DFT-r2SCAN predicts that the (111) surface of InSn4Bi (space group C2/m) (remark: on (111), C nearest to In, O to In and Sn) has an energy of CO2's fragments side by side in r2SCAN of 1.47 eV.
DFT-r2SCAN gives the (041) CoFe2Pt5 surface (space group Pbam, orthorhombic) (remark: on (041), C next to Pt, O to Co, Fe and Pt) an energy of CO2's fragments side by side in r2SCAN of -0.69 eV.
DFT-r2SCAN predicts that the (100) CuAu-ordered GaInSb2 surface (space group P-4m2, tetragonal) (remark: on the GaSb side of (100), C next to Ga, O to Ga and Sb) has an energy of CO2's fragments side by side in r2SCAN of 1.05 eV.
DFT-r2SCAN gives the (20-21) surface of ScNi6Ge4 (space group P-6m2) (remark: on the NiGe side of (20−21), C next to Ni, O to Ge, Ni and Sc) an energy of CO2's fragments side by side in r2SCAN of -1.98 eV.
DFT-r2SCAN predicts that the (20-1) Ag2AlZn2 surface (space group C2/c, monoclinic) (remark: on (20−1), C next to Zn, O to Al and Zn) has an energy of CO2's fragments side by side in r2SCAN of -0.24 eV.
DFT-r2SCAN gives the (001) Bi4Sc5Se surface (space group I4/mmm, tetragonal) (remark: on the second side of (001), C next to Sc, O to Bi and Sc) an energy of CO2's fragments side by side in r2SCAN of -0.38 eV.
DFT-r2SCAN gives the (100) HfNTi surface (space group Cmmm, orthorhombic) (remark: on (100), next to Hf and Ti) an energy of CO2's fragments side by side in r2SCAN of -4.55 eV.
DFT-r2SCAN predicts that the (100) As4SiSnZn2 surface (space group I-4, tetragonal) (remark: on (100), C next to Zn, O to Sn and Zn) has an energy of CO2's fragments side by side in r2SCAN of 0.27 eV.
DFT-r2SCAN predicts that the (110) zinc-blende GaSb surface (remark: on (110), C next to Ga, O to Ga and Sb) has an energy of CO2's fragments side by side in r2SCAN of 0.97 eV.
DFT-r2SCAN gives the (131) CeCu2Si surface (space group Cmcm, orthorhombic) (remark: on (131), C next to Cu, O to Ce and Cu) an energy of CO2's fragments side by side in r2SCAN of -2.68 eV.
DFT-r2SCAN predicts that the (10-12) AsCePd surface (space group P63/mmc, hexagonal) (remark: on (10−12), C next to Pd, O to Ce) has an energy of CO2's fragments side by side in r2SCAN of -1.96 eV.
DFT-r2SCAN gives the (101) surface of tetrataenite (FeNi) (remark: on (101), next to Fe and Ni) an energy of CO2's fragments side by side in r2SCAN of -1.17 eV.
DFT-r2SCAN gives the (111) In2SnY surface (space group P4/mmm, tetragonal) (remark: on (111), C nearest to In, O to In and Y) an energy of CO2's fragments side by side in r2SCAN of -0.11 eV.